With r2SCAN molecular dynamics, we obtain for the recoil ejection of Si(CH3)2 from the surface of amorphous SiO$_{2}$ with 4.1 Si-CH$_{3}$ per nm² (single trajectory, 15.83 eV kick to the whole Si(CH$_{3}$)$_{2}$ group along the outward normal (2 Si-O surface bonds, Si 2.64 Å below the topmost atom), 1.45 nm² cell at 0 K, fragment taken as the kicked atoms with the ligands they carried, less any lost on the way) (remark: a learned potential made the glass) a fragment rise at 7.45 fs of 0.53 angstrom, a fragment rise at 15.94 fs of 1.06 angstrom, a fragment rise at 24.02 fs of 1.51 angstrom, a fragment rise at 35.1 fs of 2.04 angstrom, a fragment rise at 46.32 fs of 2.54 angstrom and a fragment rise at 57.96 fs of 3.01 angstrom.
Calculations on an In atom (with a share of the trapped electrons; neighbours O at 2.11, 2.12 and 2.13 Å; nearest metal Ga at 2.62 Å; 5.15 Å from the defect) at an O vacancy holding one H (charge -1; as H on metal; the missing O was bonded to 3 Ga; nearest metals Ga at 1.8 Å, Ga at 1.8 Å, Ga at 2.6 Å, Ga at 3.4 Å and Ga at 3.5 Å) in amorphous In-Ga oxide (In:Ga = 1:5) with HSE06 on r2SCAN geometries (remark: such values missed their lab check, which had only other elements; a learned potential made the glass; metals trap two of the electrons, and in HSE06 such forms are almost never as stable as charge +1; includes a lasting rearrangement of the glass) yield a ¹¹⁵In NQCC (C_Q) of -300 MHz and an EFG asymmetry parameter η of 0.39.
With r2SCAN+rVV10, we obtain for the etch step (*Si)3Si(OH) + HF(g) + HF(g) → (*Si)2SiF(OH) + *SiH + HF(g) (HF breaking the Si-Si back bond, with a second HF as the proton's relay) on Si(111), with one OH on each top Si atom (1.15 nm² cell) a length of the newly formed Si–F bond in the product of 1.63 angstrom and a length of the newly formed Si–H bond in the product of 1.49 angstrom.
With PW6B95-D3(BJ)//ωB97X-D3(BJ), we obtain for the gas-phase protolysis Co(EtCp)2 + N2H4 → Co(NH2NH)(EtCp) + EtCpH (EtCpH: 1-ethylcyclopentadiene) (remark: the same calculation in ωB97M-V missed its lab check on transition metals' reaction enthalpies) a heat of reaction ΔH at 298 K of 107.8 kJ/mol.